{"compound": "cubic Mo5Nb3", "space_group": "Im-3m", "method": "DFT-LDA", "bulk modulus B_0 [GPa]": 255}
{"compound": "HfZrCrMo3", "space_group": "R3m", "method": "PET-OMat-S (machine-learned potential)", "bulk modulus B_0 [GPa]": 187}
{"compound": "tetragonal AlCuPt2", "space_group": "P4/mmm", "method": "PET-OMAD-S (machine-learned potential)", "bulk modulus B_0 [GPa]": 199}
{"compound": "CaB2SiS6", "space_group": "P1", "method": "DFT (PBEsol)", "bulk modulus B_0 [GPa]": 46}
{"compound": "trigonal Zn2Cd3MgS6", "space_group": "P3m1", "method": "PET-MAD-S 1.6 (machine-learned potential)", "bulk modulus B_0 [GPa]": 63}
{"compound": "cubic Cr2WTa", "space_group": "Fm-3m", "method": "PET-OMAD-S (machine-learned potential)", "bulk modulus B_0 [GPa]": 245}
{"compound": "cubic Ca4Te3O", "space_group": "Pm-3m", "method": "DFT (PBEsol)", "bulk modulus B_0 [GPa]": 45}
{"compound": "NaBa2TlI6", "space_group": "R3", "method": "DFT (PBEsol)", "bulk modulus B_0 [GPa]": 14}
{"compound": "Rb2Mg3GeP4", "space_group": "C222", "method": "DFT (PBEsol)", "bulk modulus B_0 [GPa]": 26}
{"compound": "monoclinic Rb2TeO2F4", "space_group": "C2/m", "method": "DFT (PBEsol)", "bulk modulus B_0 [GPa]": 23}
{"compound": "rhombohedral Na2RbP", "space_group": "R-3m", "method": "SevenNet-0 (machine-learned potential)", "remark": "doubtful: it relaxed to a cell whose proportions differ from the given one's by over 8%", "bulk modulus B_0 [GPa]": 10}
{"compound": "GaAlNAs", "space_group": "P2221", "method": "DFT (PBEsol)", "bulk modulus B_0 [GPa]": 108}
{"compound": "rhombohedral InPd3Ca2", "space_group": "R-3m", "method": "HSE06 hybrid DFT", "bulk modulus B_0 [GPa]": 80}
{"compound": "cubic SnHfPd6", "space_group": "Fm-3m", "method": "PET-OMAD-S (machine-learned potential)", "bulk modulus B_0 [GPa]": 167}
{"compound": "monoclinic CdSbBr", "space_group": "P21/m", "method": "optB88-vdW", "bulk modulus B_0 [GPa]": 21}
{"compound": "monoclinic Ga2Ti6BC", "space_group": "C2/m", "method": "PET-OMAD-S (machine-learned potential)", "bulk modulus B_0 [GPa]": 134}